Computed values

Within r2SCAN with HSE06 band edges, a silver interstitial (Ag_i) in zinc-blende Ge0.5Si0.5 (F-43m) (dopant-favourable growth limit, μ_Ag − μ_Ag(elemental) = 0 eV) (remark: a lower state may be missing; not checked against measurements) is found to have a defect formation energy at the valence band maximum (q = +1) of 1.95 eV and a formation energy (EF = Eg/2) of 2.49 eV.

Si on Sb's site in zinc-blende GaSb (F-43m) (in the growth that favours it most, with chemical potentials relative to the elements of 0 eV for Si and -0.42 eV for Sb) was studied in r2SCAN+rVV10 with HSE06 band edges + a hydrogenic model with r2SCAN's band mass (remark: an unsure finite-size correction; not checked against measurements), where its defect formation energy at the valence band maximum (q = 0) equals 0.53 eV.

Within r2SCAN with HSE06 band edges, an aluminum interstitial (Al_i) in zinc-blende BP (F-43m) (dopant-favourable growth limit, μ_Al − μ_Al(elemental) = -0.79 eV) (remark: a lower state may be missing; not checked against measurements) is found to have a defect formation energy at the valence band maximum (q = +1) of 7.32 eV and a defect formation energy at the valence band maximum (q = 0) of 9.01 eV.

Interstitial P in InAl7N8 (Cm) (an ordered alloy, with chemical potentials relative to the elements of -1.29 eV for P) was studied in r2SCAN with HSE06 band edges (remark: a lower state may be missing; an unsure finite-size correction; not checked against measurements), where its defect formation energy at the valence band maximum (q = +3) equals 1.27 eV.

Within r2SCAN+rVV10 with HSE06 band edges, a ruthenium interstitial (Ru_i) in 2H-MoS2 (dopant-favourable growth limit, μ_Ru − μ_Ru(elemental) = 0 eV) (remark: a lower state may be missing; not checked against measurements) is found to have a defect formation energy at the valence band maximum (q = +2) of 1.92 eV, a defect formation energy at the valence band maximum (q = +1) of 2.37 eV, a defect formation energy at the valence band maximum (q = 0) of 2.74 eV, a defect formation energy at the valence band maximum (q = -1) of 3.56 eV, a defect formation energy at the valence band maximum (q = -2) of 4.78 eV and a formation energy (EF = Eg/2) of 2.74 eV.

Within HSE06, interstitial Ta in BN (F-43m) (with the pure elements as reservoirs) (remark: a lower state may be missing; the guest may have taken a host atom's site; a hybrid suits this metal reservoir poorly; not checked against measurements) is found to have a defect formation energy at the valence band maximum (q = +4) of 11.79 eV.

Within r2SCAN with HSE06 band edges, Y on Si's site in diamond cubic Si (Fd-3m) (in the growth that favours it most, with chemical potentials relative to the elements of -1.94 eV for Y and 0 eV for Si) (remark: not converged with the cell's size; not checked against measurements) is found to have a defect formation energy at the valence band maximum (q = +1) of 3.90 eV, a defect formation energy at the valence band maximum (q = 0) of 4.34 eV, a defect formation energy at the valence band maximum (q = -1) of 5.01 eV and a formation energy (EF = Eg/2) of 4.34 eV.

Within r2SCAN+rVV10 with HSE06 band edges, a zinc-for-aluminum substitution (ZnAl) in ordered In0.75Al0.25As (P-43m) (ordered alloy, under the most favorable growth conditions for the defect, Δμ_Zn = -0.2 eV and Δμ_Al = -1.01 eV relative to the elemental phases) (remark: not checked against measurements) is found to have a defect formation energy at the valence band maximum (q = -1) of 0.68 eV and a formation energy (EF = Eg/2) of 0.16 eV.

Ru on Al's site in wurtzite AlN (P63mc) (in the growth that favours it most, with chemical potentials relative to the elements of 0 eV for Ru and -2.23 eV for Al) was studied in r2SCAN with HSE06 band edges (remark: not checked against measurements), where its defect formation energy at the valence band maximum (q = +2) equals 0.58 eV, its defect formation energy at the valence band maximum (q = +1) equals 1.66 eV, its defect formation energy at the valence band maximum (q = 0) equals 4.60 eV, its defect formation energy at the valence band maximum (q = -1) equals 8.26 eV, its defect formation energy at the valence band maximum (q = -2) equals 12.66 eV and its formation energy (EF = Eg/2) equals 4.46 eV.

A tungsten interstitial (W_i) in α-Al2O3 (R-3c) (Δμi = 0 for all elements, relative to the elemental phases) was studied in HSE06 (remark: a lower state may be missing; a hybrid suits this metal reservoir poorly; not checked against measurements), where its defect formation energy at the valence band maximum (q = +2) equals 2.10 eV, its defect formation energy at the valence band maximum (q = +1) equals 7.57 eV, its defect formation energy at the valence band maximum (q = 0) equals 13.76 eV and its defect formation energy at the valence band maximum (q = -2) equals 27.94 eV.

A hydrogen interstitial (H_i) in Ta3N5 (Cmcm) (dopant-favourable growth limit, μ_H − μ_H(elemental) = -0.71 eV) was studied in r2SCAN with HSE06 band edges + a hydrogenic model with r2SCAN's band mass (remark: a lower state may be missing; not checked against measurements), where its defect formation energy at the valence band maximum (q = 0) equals 1.43 eV.

A tantalum interstitial (Ta_i) in zinc-blende AlSb (dopant-favourable growth limit, μ_Ta − μ_Ta(elemental) = -0.37 eV) was studied in r2SCAN+rVV10 with HSE06 band edges (remark: a lower state may be missing; an unsure finite-size correction; not checked against measurements), where its defect formation energy at the valence band maximum (q = +3) equals 2.49 eV.

A silicon-for-zirconium substitution (SiZr) in ordered Hf0.5Zr0.5O2 (P-1) (ordered alloy, under the most favorable growth conditions for the defect, Δμ_Si = -7.11 eV and Δμ_Zr = -9.04 eV relative to the elemental phases) was studied in r2SCAN with HSE06 band edges (remark: not checked against measurements), where its defect formation energy at the valence band maximum (q = +4) equals -0.29 eV, its defect formation energy at the valence band maximum (q = +3) equals 0.32 eV, its defect formation energy at the valence band maximum (q = +2) equals 0.81 eV, its defect formation energy at the valence band maximum (q = 0) equals 2.79 eV, its defect formation energy at the valence band maximum (q = -1) equals 7.30 eV and its defect formation energy at the valence band maximum (q = -2) equals 12.23 eV.

Within r2SCAN+rVV10 with HSE06 band edges, a gold interstitial (Au_i) in cubic InP (F-43m) (dopant-favourable growth limit, μ_Au − μ_Au(elemental) = -0.04 eV) (remark: a lower state may be missing; not checked against measurements) is found to have a defect formation energy at the valence band maximum (q = +1) of 1.10 eV, a defect formation energy at the valence band maximum (q = -1) of 4.12 eV and a formation energy (EF = Eg/2) of 1.81 eV.

A copper-for-hafnium substitution (CuHf) in monoclinic HfO2 (Δμi = 0 for all elements, relative to the elemental phases) was studied in HSE06 (remark: a hybrid suits this metal reservoir poorly; not checked against measurements), where its defect formation energy at the valence band maximum (q = -2) equals 14.96 eV and its defect formation energy at the valence band maximum (q = -3) equals 19.35 eV.

Within r2SCAN with HSE06 band edges, a carbon-for-oxygen substitution (CO) in ferroelectric orthorhombic ZrO2 (4a position, first shell 3 Zr + 1 O at mean distance 2.23 Å, under the most favourable growth conditions, chemical potentials vs the elements: C 0 eV, O -4.59 eV) (remark: not checked against measurements) is found to have a defect formation energy at the valence band maximum (q = -2) of 10.49 eV and a formation energy (EF = Eg/2) of 3.82 eV.

A silicon-for-arsenic substitution (SiAs) in cubic BAs (F-43m) (dopant-favourable growth limit, (Δμ_Si, Δμ_As) = (-0.33, 0) eV with respect to the elements) was studied in r2SCAN with HSE06 band edges (remark: not checked against measurements), where its defect formation energy at the valence band maximum (q = -1) equals 1.48 eV and its formation energy (EF = Eg/2) equals 0.56 eV.

Within r2SCAN with HSE06 band edges + a hydrogenic model with r2SCAN's band mass, a phosphorus interstitial (P_i) in beta-MoSi2 (dopant-favourable growth limit, μ_P − μ_P(elemental) = -0.27 eV) (remark: an unsure finite-size correction; a lower state may be missing; not checked against measurements) is found to have a defect formation energy at the valence band maximum (q = 0) of 7.68 eV.

A sodium interstitial (Na_i) in tetragonal PbTiO3 (dopant-favourable growth limit, μ_Na − μ_Na(elemental) = -1.66 eV) was studied in r2SCAN with HSE06 band edges + a hydrogenic model with r2SCAN's band mass (remark: a lower state may be missing; not checked against measurements), where its defect formation energy at the valence band maximum (q = 0) equals 3.62 eV.

Within r2SCAN with HSE06 band edges, a cerium-for-silicon substitution (CeSi) in α-Si3N4 (Wyckoff 6c, CN = 4 (N), d_avg = 1.74 Å, growth conditions minimizing the formation energy, with μ_Ce − μ_Ce(element) = -3.1 eV and μ_Si − μ_Si(element) = -1.6 eV) (remark: not converged with the cell's size; an unsure finite-size correction; not checked against measurements) is found to have a defect formation energy at the valence band maximum (q = -3) of 19.02 eV and a defect formation energy at the valence band maximum (q = -4) of 25.61 eV.

A tin-for-sulfur substitution (SnS) in 1T-HfS2 (P-3m1) (dopant-favourable growth limit, (Δμ_Sn, Δμ_S) = (0, -1.85) eV with respect to the elements) was studied in r2SCAN+rVV10 with HSE06 band edges (remark: not converged with the cell's size; not checked against measurements), where its defect formation energy at the valence band maximum (q = +4) equals -2.61 eV.

Within r2SCAN with HSE06 band edges, a gallium-for-beryllium substitution (GaBe) in wurtzite BeO (P63mc) (dopant-favourable growth limit, (Δμ_Ga, Δμ_Be) = (-0.17, -2.59) eV with respect to the elements) (remark: not checked against measurements) is found to have a defect formation energy at the valence band maximum (q = +1) of -2.79 eV, a defect formation energy at the valence band maximum (q = 0) of 4.41 eV, a defect formation energy at the valence band maximum (q = -1) of 11.37 eV, a defect formation energy at the valence band maximum (q = -2) of 20.47 eV and a formation energy (EF = Eg/2) of 2.00 eV.

Interstitial Ni in β-Ga2O3 (C2/m) (with the pure elements as reservoirs) was studied in HSE06 (remark: a lower state may be missing; a hybrid suits this metal reservoir poorly; not checked against measurements), where its defect formation energy at the valence band maximum (q = 0) equals 3.18 eV.

Within r2SCAN with HSE06 band edges, a zinc interstitial (Zn_i) in FeSi-type RuSi (dopant-favourable growth limit, μ_Zn − μ_Zn(elemental) = -0.05 eV) (remark: an unsure finite-size correction; a lower state may be missing; not checked against measurements) is found to have a defect formation energy at the valence band maximum (q = +2) of 3.71 eV, a defect formation energy at the valence band maximum (q = +1) of 4.13 eV and a formation energy (EF = Eg/2) of 4.46 eV.